Calculated properties

Compound, Symmetry, System, Method, Remark, Conduction-band effective mass [m₀], experiment
tetragonal CdSnMgO3, No. 99, -, PBE+D3(BJ), -, 0.39, -
trigonal Mg2CdZn3Se6, No. 156, +1% (11-20) biaxial strain, PBEsol, -, 0.11, -
monoclinic Sc3InN4, No. 11, "ε_[100] = +0.75%, uniaxial", SCAN, -, 0.46, -
pyrochlore Y2Ge2O7, -, "ε_[111] = +1.2%, uniaxial", LAK, -, 0.35, -
trigonal In4Te2SeS, No. 156, +0.75% (0001) biaxial strain, r²SCAN, -, 0.09, -
CdI2, -, "freestanding sheet, +2% equibiaxial in-plane strain", r²SCAN, -, 0.49, -
trigonal CdHgZn6S8, No. 156, under +4.5% shear between [11-20] and [1-100], PBE, -, 0.17, -
rhombohedral Li2HfWO6, No. 146, under +3% shear between [0001] and [1-100], PBE, doubtful, 1.19, -
Ba5SnO6, -, "freestanding sheet, at the lattice parameters of Pb5SnO6", r²SCAN, doubtful: the gap is so narrow that the bands may be inverted, 1.28, -
cubic K2SnCl6, Fm-3m, -, PBEsol, -, 0.44, -
trigonal InAlP2, No. 156, -, GLLB-SC, -, 0.40, -
trigonal HgMg3S3Se, No. 156, -, PBE, -, 0.15, -
cubic AlSb, No. 216, "under biaxial strain of +3% in the (001) plane, other dimensions fixed", SCAN, doubtful: the result may have an error that comes from the set-up or the analysis, 0.32, unstrained AlSb (F-43m): electron mass 0.39 m_e (300 K)
LaPbAlZrO6, F-43m, -, PBE, -, 0.88, -
Al4P2AsSb, P-42m, -, r²SCAN, -, 0.24, -
trigonal SnCdHgSe3, No. 156, -, r2SCAN+SOC, -, 0.16, -
ScIn2GaN4, P3m1, -1.2% biaxial strain in the (0001) plane, WC, -, 0.14, -
rhombohedral Cd3Mg4S4Se3, No. 160, -2.4% (11-20) biaxial strain, PBEsol, doubtful: the differences between the cells may be largely numerical noise or rounding, 0.17, -
monoclinic Cs2PbSe3, No. 12, at the lattice parameters of Cs2SnSe3, PBEsol, doubtful, 0.33, -
monoclinic Li4AgF5, No. 12, -1.5% (001) biaxial strain, PBEsol, -, 1.07, -
WSeTe, P-6m2, -, GLLB-SC, -, 0.45, -
orthorhombic SnSiO4, No. 65, -, PBE, -, 0.27, -
Zn5S4Se, Imm2, -, TPSS, -, 0.16, -
Y3Si6N11, P4bm, +1.5% biaxial strain in the (001) plane, r²SCAN, -, 1.51, -